Within r²SCAN, WPt3 in Pm-3m is found to have a DOS within ~0.2 eV of EF of 1.530 states/eV per atom, an average Fermi velocity of 2.935 10⁵ m/s, a direction-averaged Drude plasma frequency of 5.493 eV and a ρ × λ (directional average) of 5.580 10⁻¹⁶ Ω m².
Within OFR2, orthorhombic Sr2YScPt4Zn2 in No. 21 is found to have a DOS within ~0.2 eV of EF of 0.493 states/eV per atom.
tetragonal CaRh2TlSi in No. 107 (under an applied pressure of 5 GPa) was studied in PBEsol, where its DOS within ~0.2 eV of EF equals 0.391 states/eV per atom.
YTiSe in P4/nmm was studied in PBEsol, where its DOS within ~0.2 eV of EF equals 0.808 states/eV per atom, its spin polarization near EF equals -54.45 %, its VRH shear modulus G equals 44.09 GPa, its E_VRH equals 112.5 GPa, its elastic modulus C11 equals 130.0 GPa and its elastic modulus C12 equals 97.43 GPa.
Within r²SCAN, rhombohedral BaIr2Cu in No. 160 is found to have a DOS within ~0.2 eV of EF of 1.022 states/eV per atom and an average Fermi velocity of 2.483 10⁵ m/s.
Within r²SCAN, L12 Pt3Ag ([001] axis strained uniaxially by +0.8%) (remark: doubtful) is found to have a DOS within ~0.2 eV of EF of 0.884 states/eV per atom.
Within r²SCAN, AgAuCuSbTe4 in P222 (on the lattice of AgAuCuVTe4) is found to have a DOS within ~0.2 eV of EF of 0.788 states/eV per atom.
Within optB88-vdW, tetragonal MgZr2Ti in No. 123 is found to have a DOS within ~0.2 eV of EF of 0.934 states/eV per atom and an average Fermi velocity of 2.778 10⁵ m/s.